Computed values

gas-phase dissociation SiCl2(NEt2) → SiCl2 + NEt2
functional: ωB97M-V//ωB97X-D3(BJ)
remark: not checked against measurements
ΔE$_{diss}$(0 K): 2.09 eV

the gas-phase dissociation SOCl → SCl + O
functional: B2GP-PLYP-D3(BJ)//ωB97X-D3(BJ)
remark: not checked against measurements
ΔE$_{diss}$(0 K): 4.70 eV